{"formula": "hydroxylated (0001) surface of α-Al2O3 with a bridging OH density of 15.3 nm⁻²", "case": "reaction O-H* + ZnEt2 → O-ZnEt* + C2H6 (first ligand exchange), 1.37 nm² cell", "xc": "HSE06-D3(BJ)//r²SCAN+rVV10", "remark": "r2SCAN+rVV10 missed its lab check on barriers", "activation barrier (from the adsorbed state) [eV]": 0.76, "transition-state energy (relative to the separated reactants) [eV]": -0.24, "reverse barrier (from the adsorbed products) [eV]": 1.78, "overall barrier (largest rise from any state to a later one, desorption included) [eV]": 0.76}
{"formula": "α-cristobalite SiO2(101) with an F coverage of 4.9 nm⁻²", "case": "ligand transfer F* + Si(CH3)3(NMe2) → NMe2* + SiF(CH3)3, which hands NMe2 to a top Si atom (originally bonded to 3 O and 1 F), 1.63 nm² cell", "xc": "HSE06-D3(BJ)//r²SCAN+rVV10", "remark": "r2SCAN+rVV10 missed its lab check on barriers", "activation barrier (from the adsorbed state) [eV]": 1.21, "transition-state energy (relative to the separated reactants) [eV]": 0.71, "reverse barrier (from the adsorbed products) [eV]": 1.60, "overall barrier (largest rise from any state to a later one, desorption included) [eV]": 1.21}
{"formula": "amorphous Si3N4 with 4.3 NH2 and 4.3 NH per nm²", "case": "reaction Ru(chd)(CO)3 → Ru(chd)(CO)2* + CO (Ru(chd)(CO)3 = tricarbonyl(1,3-cyclohexadiene)ruthenium), 1.16 nm² cell", "xc": "HSE06-D3(BJ)//r²SCAN+rVV10", "remark": "r2SCAN+rVV10 missed its lab check on barriers; its edge-sharing tetrahedra may be unusually reactive; one patch of a glass that a learned potential made; the slab has a lower form", "activation barrier (from the adsorbed state) [eV]": 1.70, "transition-state energy (relative to the separated reactants) [eV]": 0.80}
{"formula": "hydroxylated HfO2 (monoclinic) (-111), 2.3 terminal + 2.3 bridging OH/nm^2", "case": "reaction O-H* + WF6 → O-WF5* + HF (first ligand exchange), 1.31 nm² cell", "xc": "HSE06-D3(BJ)//r²SCAN+rVV10", "remark": "r2SCAN+rVV10 missed its lab check on barriers; other bonds change too; the saddle covers only part of the step", "activation barrier (from the adsorbed state) [eV]": 0.90, "transition-state energy (relative to the separated reactants) [eV]": -1.71, "reverse barrier (from the adsorbed products) [eV]": 0.43}
{"formula": "clean GaAs(001)-β2(2×4)", "case": "reaction SiH4(g) → SiH3* + H* (dissociative adsorption) at the two atoms of one dimer (bare As and bare As), the dimer is a top one, 2.55 nm² cell", "xc": "RPBE//r²SCAN+rVV10", "remark": "r2SCAN+rVV10 missed its lab check on barriers; a lower path may exist", "activation barrier (from the adsorbed state) [eV]": 1.85, "transition-state energy (relative to the separated reactants) [eV]": 2.01, "reverse barrier [eV]": 1.14, "overall barrier (largest rise from any state to a later one) [eV]": 2.01}
{"formula": "bare TiO2 anatase (101)", "case": "etch step (*Cl)2(*O)(*OH)TiCl2 → the surface without it + TiCl4(g) (TiCl4 leaving; once the site has reacted with 4 HCl), 1.16 nm² cell", "xc": "RPBE//r²SCAN+rVV10", "remark": "not checked against measurements; the saddle covers only part of the step; the saddle may be that of another motion", "activation barrier [eV]": 0.14, "reverse barrier (from the adsorbed products) [eV]": -0.04, "overall barrier (largest rise from any state to a later one, desorption included) [eV]": 0.18}
{"formula": "a-InGaZnO4 with 6.9 OH/nm²", "case": "reaction O-H* + In(acac)3 → O-In(acac)2* + Hacac (first ligand exchange), 1.16 nm² cell", "xc": "ωB97M-V//r²SCAN+rVV10", "remark": "r2SCAN+rVV10 missed its lab check on barriers; crowded by its periodic images; one patch of a glass that a learned potential made", "activation barrier (from the adsorbed state) [eV]": 0.58, "transition-state energy (relative to the separated reactants) [eV]": -1.42, "reverse barrier (from the adsorbed products) [eV]": 0.03}
{"formula": "Si(111) whose top-layer Si atoms each carry one H", "case": "etch step (*Si)SiHF2 → *SiF + SiHF(g) (SiHF leaving), 1.15 nm² cell", "xc": "rev-vdW-DF2//r²SCAN+rVV10", "remark": "r2SCAN+rVV10 missed its lab check on barriers; the products lie above the transition state; the saddle covers only part of the step; the saddle may be that of another motion", "activation barrier [eV]": 2.25, "overall barrier (largest rise from any state to a later one, desorption included) [eV]": 2.60}
{"formula": "amorphous Si2N2O with surface coverages of 1.7 nm⁻² for NH2, 3.4 nm⁻² for OH and 3.4 nm⁻² for NH", "case": "reaction NH2* + BuSH → SBu* + NH3 (BuSH = butanethiol), 1.18 nm² cell", "xc": "rev-vdW-DF2//r²SCAN+rVV10", "remark": "r2SCAN+rVV10 missed its lab check on barriers; its edge-sharing tetrahedra may be unusually reactive; one patch of a glass that a learned potential made; the slab has a lower form", "activation barrier (from the adsorbed state) [eV]": 1.09, "transition-state energy (relative to the separated reactants) [eV]": 0.42}
{"formula": "otherwise H-passivated Si(001)-2×1 surface", "case": "reaction SiHCl3(g) → SiCl3* + H* (dissociative adsorption; SiCl3 goes to the Si atom and H to the Ge atom) at the two atoms of one dimer (bare Si and bare Ge), 2.36 nm² cell", "xc": "RPBE//r²SCAN+rVV10", "remark": "r2SCAN+rVV10 missed its lab check on barriers", "activation barrier (from the adsorbed state) [eV]": 0.81, "transition-state energy (relative to the separated reactants) [eV]": 0.96, "reverse barrier [eV]": 2.10, "overall barrier (largest rise from any state to a later one) [eV]": 0.96}
{"formula": "OH-covered Cu2O(100) (5.6 bridging OH per nm²), a model for native Cu oxide", "case": "reaction O-H* + CoCp(CO)2 → O-Co(CO)2* + CpH (CoCp(CO)2 = dicarbonyl(cyclopentadienyl)cobalt), 1.43 nm² cell", "xc": "HSE06-D3(BJ)//r²SCAN+rVV10", "remark": "r2SCAN+rVV10 missed its lab check on barriers; its electronic state is in doubt", "activation barrier (from the adsorbed state) [eV]": 1.85, "transition-state energy (relative to the separated reactants) [eV]": 1.00}
{"formula": "amorphous Zn2SiO4", "case": "reaction Si-O + HF → Si-F + H-O of one molecule with one Si-O bond, mean over 2 typical bonds", "xc": "r²SCAN on r²SCAN+rVV10 geometries", "remark": "barely checked against measurements; a learned potential made the glass; probably about 0.2 eV too low, to judge by coupled cluster on molecules; the search is unsure in glasses with a metal; many such bonds gave no path; the molecule may have easier ways to react; at some sites a higher saddle may lie on the way; at some sites it includes the molecule's move from another atom, where it may react more easily; at some sites the molecule is no longer intact at the start", "activation barrier (from the molecule's lowest state beside the bond) [eV]": 0.55}